La4Co3Ga16 [P4/mmm] by r2SCAN -> ρλ product along the least favorable axis 103 ×10⁻¹⁶ Ω m²
K2InSi4O10(OH) [P2_1/m] by r2SCAN -> average volume of potassium atoms by Bader partitioning 20.0 Å^3, average volume of indium atoms by Bader partitioning 11.5 Å^3, average volume of hydrogen atoms by Bader partitioning 1.8 Å^3, average volume of silicon atoms by Bader partitioning 2.8 Å^3, average volume of oxygen atoms by Bader partitioning 17.5 Å^3